Computed values

When Ti<sub>2</sub>HfCN<sub>2</sub> (P3m1) is calculated with r²SCAN (remark: doubtful: it includes the strain energy of another functional's geometry), the E<sub>form</sub> is -1.7 eV atom⁻¹.

When titanium palladium nickel silicide (Ti<sub>3</sub>Pd<sub>4</sub>NiSi<sub>8</sub>) (Pm) (uniaxial strain ∥ [100]: -0.5%) is calculated with PBE, the density of states N(E) averaged over approximately E<sub>F</sub> ± 0.4 eV is 0.434 states/eV per atom, the E(ε) − E(0) is 0.177 meV/atom and the tension-positive uniaxial stress is -0.690 GPa.

When lithium hafnium molybdenum oxide (Li<sub>2</sub>HfMoO<sub>6</sub>) (R-3) is calculated with mBJ, the conduction-band effective mass is 0.92 m_e.

When yttrium titanium aluminum oxide (YTiAl<sub>2</sub>O<sub>6</sub>) (I-42m) is calculated with PBE, the E<sub>form</sub> is -2.9 eV atom⁻¹.

When Mo<sub>2</sub>SSe<sub>2</sub>Te (P-3m1) is calculated with PBE+D3(BJ), the harmonic mean of the directional hole effective masses is 2.127 m_e.

When Heusler MgNi2In (Fm-3m) (+0.75% biaxial strain in the (001) plane) is calculated with optB88-vdW, the density of states at the Fermi energy is 0.590 states/eV per atom, the average electron speed at the Fermi level is 5.959 10⁵ m/s, the E(ε) − E(0) is 0.535 meV/atom and the mean in-plane stress σ<sub>∥</sub> (positive = tensile) is 0.840 GPa.

We ran r²SCAN on magnesium zinc sulfide (Mg<sub>5</sub>ZnS<sub>6</sub>) (C2/m) (uniaxial strain ∥ [100]: -2%) and found that its calculated energy gap is 2.3 eV.

When a two-dimensional crystal of MnPTe<sub>3</sub> (+1.5% in-plane biaxial strain) is calculated with PBEsol, the magnetic moment is 0.3 μB/atom.